Q: What does transition-state theory on rev-vdW-DF2//r2SCAN+rVV10 give for the reaction Hf(NEtMe)4 → C12H31HfN4* + H* (by C-H scission; Hf(NEtMe)4 = tetrakis(ethylmethylamido)hafnium) at a full inhibitor layer of butanal (bound by butanal → C4H7O* + ½ H2; 3.8 per nm²), less one molecule per cell, on clean ruthenium (0001) surface (lateral cell area 1.57 nm², under 10 Pa of gas) (remark: not checked against measurements; the inhibitors move aside, over an unknown barrier; with estimated vibrations)?
A: The Arrhenius activation energy of the surface reaction starting from the adsorbed state at 250 °C is 0.72 eV, the log10 of the rate constant from the adsorbed state in s⁻¹ at 250 °C is 2.8, the log10 of the reverse rate constant in s⁻¹ at 250 °C is 4.5 and the decadic logarithm of the reaction probability per incident molecule at 250 °C is -9.4.

Q: What does transition-state theory on optB88-vdW//r2SCAN+rVV10 give for the reaction FC6H4NH2 → C6H5FN* + H* (by N-H scission, opening one of the surface's Si-O bonds) on methylated amorphous SiO2 as a model for SiOCH, with 2.8 Si–CH3 nm⁻² and 1.4 OH nm⁻² (lateral cell area 1.45 nm², under 10 Pa of gas) (remark: r2SCAN+rVV10 missed its lab check on sticking probabilities; one patch of a glass that a learned potential made; the slab may have a lower form)?
A: The Arrhenius activation energy of the surface reaction starting from the adsorbed state at 250 °C is 1.50 eV, the log10 of the rate constant from the adsorbed state in s⁻¹ at 250 °C is -2.2, the log10 of the reverse rate constant in s⁻¹ at 250 °C is 3.7 and the log10 of the forward turnover frequency in s⁻¹ at 250 °C, neglecting the reverse reaction is -5.6.

Q: What does transition-state theory on r2SCAN+rVV10 give for the reaction Si(nBu)(OH)3 → C4H11O3Si* + H* (by O-H scission, with the H going to the surface's N; Si(nBu)(OH)3 = butyltrihydroxysilane) on clean (100)-oriented TiN surface (lateral cell area 1.16 nm², under 10 Pa of gas) (remark: this method missed its lab check on sticking probabilities)?
A: The Arrhenius activation energy of the surface reaction starting from the adsorbed state at 250 °C is 0.48 eV, the log₁₀ of the Arrhenius prefactor for the surface reaction starting from the adsorbed state, in s⁻¹, at 250 °C is 14.3, the log10 of the rate constant from the adsorbed state in s⁻¹ at 250 °C is 9.6, the log10 of the reverse rate constant in s⁻¹ at 250 °C is 8.5 and the log10 of the forward turnover frequency in s⁻¹ at 250 °C, neglecting the reverse reaction is 4.3.

Task: estimate the transition-state theory on r2SCAN+rVV10 result for the reaction HfCp(NMe2)3 → C11H22HfN3* + H* (by C-H scission; HfCp(NMe2)3 = (cyclopentadienyl)tris(dimethylamido)hafnium) at a full inhibitor layer of trimethylamine (bound by NMe3 → C3H8N* + ½ H2; 3.4 per nm²) on clean tungsten (110) surface (lateral cell area 1.48 nm², under 10 Pa of gas) (remark: not checked against measurements; the inhibitors move aside, over an unknown barrier; with estimated vibrations).
Answer: Arrhenius activation energy of the surface reaction starting from the adsorbed state at 250 °C 1.46 eV, log₁₀ of the Arrhenius prefactor for the surface reaction starting from the adsorbed state, in s⁻¹, at 250 °C 8.2, log10 of the rate constant from the adsorbed state in s⁻¹ at 250 °C -5.9 and decadic logarithm of the reaction probability per incident molecule at 250 °C -18.7

Task: estimate the transition-state theory on optB88-vdW//r2SCAN+rVV10 result for the reaction Mo(CO)6 → Mo(CO)5* + CO on 4H-SiC(0001), with one OH on each top Si atom (0.98 nm² cell, gas at 10 Pa) (remark: r2SCAN+rVV10 missed its lab check on sticking probabilities; on the hexagonally stacked one of this polytype's two terraces).
Answer: Arrhenius activation energy of the surface reaction starting from the adsorbed state at 250 °C 1.42 eV, log10 of the rate constant from the adsorbed state in s⁻¹ at 250 °C -0.4, log10 of the reverse rate constant in s⁻¹ at 250 °C 6.7 and decadic logarithm of the reaction probability per incident molecule at 250 °C -13.3

Task: estimate the transition-state theory on optB88-vdW//r2SCAN+rVV10 result for the reaction O-H* + SiMe2(nBu)(NMe2) → O-SiMe2(nBu)* + HNMe2 (SiMe2(nBu)(NMe2) = butyl(dimethylamino)dimethylsilane) on amorphous HfO2 with 6.7×10¹⁴ OH/cm² (lateral cell area 1.19 nm², under 10 Pa of gas) (remark: r2SCAN+rVV10 missed its lab check on sticking probabilities; crowded by its periodic images; one patch of a glass that a learned potential made).
Answer: Arrhenius activation energy of the surface reaction starting from the adsorbed state at 250 °C 1.05 eV and log10 of the rate constant from the adsorbed state in s⁻¹ at 250 °C 1.8

Task: estimate the transition-state theory on rev-vdW-DF2//r2SCAN+rVV10 result for the reaction [C2H3O2]* + Hf(MeCp)2Me(OMe) → Me* + [C2H3O2]Hf(MeCp)2(OMe)* (Hf(MeCp)2Me(OMe) = methoxo(methyl)bis(methylcyclopentadienyl)hafnium) at a full inhibitor layer of acetic acid (bound by AcOH → C2H3O2* + ½ H2; 6.7 per nm²), less one molecule per cell, on clean copper (111) surface (lateral cell area 1.48 nm², under 10 Pa of gas) (remark: not checked against measurements; an unconfirmed saddle; with estimated vibrations).
Answer: Arrhenius activation energy of the surface reaction starting from the adsorbed state at 250 °C 1.36 eV, log10 of the rate constant from the adsorbed state in s⁻¹ at 250 °C -1.6, log10 of the reverse rate constant in s⁻¹ at 250 °C -4.3 and decadic logarithm of the reaction probability per incident molecule at 250 °C -15.8

Q: What does transition-state theory on optB88-vdW//r2SCAN+rVV10 give for the reaction O-H* + AlMe2(OiPr) → O-AlMe(OiPr)* + CH4 (AlMe2(OiPr) = isopropoxodimethylaluminium) at a full inhibitor layer of bis(dimethylamino)dimethylsilane (bound by SiMe2(NMe2)2 + H* → SiC4H12N* + C2H7N; 1.8 per nm²) on amorphous Al2O3 with 7.2×10¹⁴ OH/cm² (lateral cell area 1.11 nm², under 10 Pa of gas) (remark: not checked against measurements; one patch of a glass that a learned potential made; the slab has a lower form; with estimated vibrations)?
A: The Arrhenius activation energy of the surface reaction starting from the adsorbed state at 250 °C is 0.99 eV, the log10 of the rate constant from the adsorbed state in s⁻¹ at 250 °C is 3.6, the log10 of the reverse rate constant in s⁻¹ at 250 °C is -5.4 and the decadic logarithm of the reaction probability per incident molecule at 250 °C is 0.0.

Q: What does transition-state theory on r2SCAN+rVV10 give for the reaction pyrrole → NC4H4* + H* (by N-H scission, opening one of the surface's Si-N bonds) on amorphous Si3N4 with surface densities of 4.3 NH2 and 4.3 NH per nm² (lateral cell area 1.16 nm², under 10 Pa of gas) (remark: this method missed its lab check on sticking probabilities; a lower path may exist; its edge-sharing tetrahedra may be unusually reactive; one patch of a glass that a learned potential made; the slab has a lower form)?
A: The Arrhenius activation energy of the surface reaction starting from the adsorbed state at 250 °C is 1.44 eV, the log₁₀ of the Arrhenius prefactor for the surface reaction starting from the adsorbed state, in s⁻¹, at 250 °C is 12.6, the log10 of the rate constant from the adsorbed state in s⁻¹ at 250 °C is -1.3, the log10 of the reverse rate constant in s⁻¹ at 250 °C is 0.5 and the log10 of the forward turnover frequency in s⁻¹ at 250 °C, neglecting the reverse reaction is -6.4.

Task: estimate the transition-state theory on r2SCAN+rVV10 result for the reaction HfCl4 → HfCl3* + Cl* at a full inhibitor layer of pyridine (bound by pyridine → C5H4N* + ½ H2; 4.6 per nm²) on clean molybdenum (110) surface (lateral cell area 1.54 nm², under 10 Pa of gas) (remark: not checked against measurements; with estimated vibrations).
Answer: Arrhenius activation energy of the surface reaction starting from the adsorbed state at 250 °C 1.18 eV, log₁₀ of the Arrhenius prefactor for the surface reaction starting from the adsorbed state, in s⁻¹, at 250 °C 13.1, log10 of the rate constant from the adsorbed state in s⁻¹ at 250 °C 1.8 and log10 of the forward turnover frequency in s⁻¹ at 250 °C, neglecting the reverse reaction -7.6

Task: estimate the transition-state theory on HSE06-D3(BJ)//r2SCAN+rVV10 result for the reaction O-H* + Hf(NMe2)4 → O-Hf(NMe2)3* + HNMe2 (Hf(NMe2)4 = tetrakis(dimethylamido)hafnium) at a full inhibitor layer of butanethiol (bound by BuSH + OH* → C4H9S* + H2O; 5.7 per nm²), less one molecule per cell, on wurtzite CoO(0001) with 5.7 bridging OH per nm² (a model of cobalt's native oxide) (1.40 nm² cell, gas at 10 Pa) (remark: not checked against measurements; from a constrained structure, not a true saddle; with estimated vibrations).
Answer: Arrhenius activation energy of the surface reaction starting from the adsorbed state at 250 °C 3.74 eV, log10 of the rate constant from the adsorbed state in s⁻¹ at 250 °C -26.2 and decadic logarithm of the reaction probability per incident molecule at 250 °C -40.8

Q: What does transition-state theory on rev-vdW-DF2//r2SCAN+rVV10 give for the reaction N-H* + Ru(cymene)(chd) → N-Ru(cymene)(chd·H)* (Ru(cymene)(chd) = (1,3-cyclohexadiene)(p-cymene)ruthenium) on AlN(0001) with a mixed 3:1 NH2:NH3 termination, one group on every top Al atom (lateral cell area 1.00 nm², under 10 Pa of gas) (remark: this method missed its lab check on sticking probabilities; a higher saddle may lie on the way; a lower path may exist; crowded by its periodic images; the polar slab has an unscreened field)?
A: The Arrhenius activation energy of the surface reaction starting from the adsorbed state at 250 °C is 2.18 eV, the log10 of the rate constant from the adsorbed state in s⁻¹ at 250 °C is -9.1 and the log10 of the forward turnover frequency in s⁻¹ at 250 °C, neglecting the reverse reaction is -16.3.

Task: estimate the transition-state theory on optB88-vdW//r2SCAN+rVV10 result for the reaction Ru(tmm)(CO)3 → Ru(tmm)(CO)2* + CO* (Ru(tmm)(CO)3 = tricarbonyl(trimethylenemethane)ruthenium) at a full inhibitor layer of acetylacetone (enol) (bound by Hacac → C5H7O2* + ½ H2; 2.4 per nm²), less one molecule per cell, on clean platinum (111) surface (lateral cell area 1.67 nm², under 10 Pa of gas) (remark: not checked against measurements; with estimated vibrations).
Answer: Arrhenius activation energy of the surface reaction starting from the adsorbed state at 250 °C 0.28 eV, log10 of the rate constant from the adsorbed state in s⁻¹ at 250 °C 10.4, log10 of the reverse rate constant in s⁻¹ at 250 °C 12.1 and log10 of the forward turnover frequency in s⁻¹ at 250 °C, neglecting the reverse reaction 4.2